| Crystal | Space group | Case | Functional | Remark | Result |
|---|---|---|---|---|---|
| (110)-oriented CuMgPdZr surface | F-43m, cubic | thickness t = 13.6 Å | r2SCAN+SOC | - | calculated band-gap energy 0.00 eV |
| FeCo5 | P-3m1 | (10-10) surface, 6.8 Å film | PBEsol+DMFT | doubtful: the cells may differ in a second way, such as a distortion that only some of them made, so their differences needn't come from the stated change | largest long-lived d-shell local moment in the paramagnetic state 1.776 μB; maximum equal-time d-shell moment 2.367 μB |